DFT results

r2SCAN meta-GGA gives In4Ga2P3As3 (Cm, no. 8) a hole mass (harmonic mean over directions) of 0.119 m_e.